Calculated properties

Ba4SiSb4 (space group #137) by DFT-HSE06 -> calculated energy band gap 0.53 eV
L10 CoNi, (001) slab by DFT-r2SCAN -> specific surface energy 2.66 J m-2
cubic strontium titanate, (211) slab by r2SCAN+rVV10 -> specific surface energy 1.48 J m-2
Hf7Ge16SiO48 (space group #3) by DFT-HSE06 -> formation energy per atom -2.27 eV atom⁻¹
PbZr2O6 (space group Pbca) by DFT-HSE06 -> calculated energy band gap 2.21 eV
AlTi36N40 (space group #99) by DFT-r2SCAN -> formation energy per atom -1.81 eV atom⁻¹
KSrSiTe3 (space group #63) by DFT-r2SCAN -> density 3.79 g/cc, energy relative to competing phases 5 meV per atom, cohesive energy Ec 3.46 eV atom⁻¹
CaLa2ZrO6 (space group #14), (010) slab by DFT-r2SCAN -> r2SCAN molecular adsorption energy of H2 -0.14 eV
copper dichromate (space group #15), (001) slab by r2SCAN+U+rVV10 -> specific surface energy 0.36 J m-2
CaPdF6 (space group #148) by DFT-r2SCAN -> density 3.82 g/cc, energy relative to competing phases -84 meV per atom, cohesive energy Ec 3.94 eV atom⁻¹ [observed: density = 3.8 g/cm³ (LiSbF6 type, direct density measurement)]
VP2O7 (space group #2) by DFT-r2SCAN -> bulk modulus 69 GPa
Ta3Re4Al (space group #139), (102) slab by DFT-r2SCAN -> work function Φ 4.31 eV
Pd31Se6 (space group #35) by r2SCAN+rVV10 -> density 10.10 g/cc, energy relative to competing phases 55 meV per atom, cohesive energy Ec 4.25 eV atom⁻¹, DOS(EF) 1.28 per eV per atom
BaBe13 (space group #127) by DFT-r2SCAN -> mean atomic volume 11.4 Å3/atom
Ca6Bi2S9 (space group P-31m) by G0W0 with spin-orbit coupling -> calculated energy band gap 2.65 eV
KPtIn3 (space group #129) by r2SCAN+rVV10 -> formation energy per atom -0.30 eV atom⁻¹